Calculated properties

When a Cu$_{i}$-Sc$_{Hf}$ pair in baddeleyite-type HfO$_{2}$ (charge 0, atom: O with 1 Cu at 2.05 Å, 3 Hf at 2.18 to 2.28 Å and 1 Sc at 2.28 Å, 2.0 Å from the defect) is calculated with DFT (r2SCAN), the Bader charge of O (ground state) is -1.35 e and the change in the Bader charge of O (from the perfect crystal) is 0.01 e.